{"compound": "gas-phase dissociative ionization e⁻ + NEt3 → CH3CHN(CH2CH3)2⁺ + H + 2 e⁻", "system": "parent molecule: triethylamine", "method": "r2SCAN-D4//ωB97X-D3(BJ)", "Eth (thermochemical, 0 K) [eV]": 8.58}
{"compound": "one tin atom replacing a host atom 4.0 Å beneath the (111) face of ferromagnetic nickel", "method": "r2SCAN+rVV10 on rescaled rev-vdW-DF2 geometries", "remark": "the same calculation in rev-vdW-DF2 missed its lab check on pure metals", "substitution energy (Sn taken from solid α-Sn, Ni returned to ferromagnetic solid Ni) [eV]": 0.15}